{"formula": "α-Ti", "sg": "P63/mmc", "xc": "r2SCAN", "remark": "without LO-TO splitting", "ω_max(Γ) [1/cm]": 172}
{"formula": "NbLiS3", "sg": "R3c", "xc": "PBE", "remark": "without LO-TO splitting", "ω_max(Γ) [1/cm]": 437}
{"formula": "AlCuPt", "sg": "P3m1", "xc": "PET-OMat-S (machine-learned potential)", "remark": "without LO-TO splitting", "ω_max(Γ) [1/cm]": 333}
{"formula": "SnCe2O6", "sg": "P-3m1", "xc": "SevenNet-l3i5 (machine-learned potential)", "remark": "without LO-TO splitting", "ω_max(Γ) [1/cm]": 493}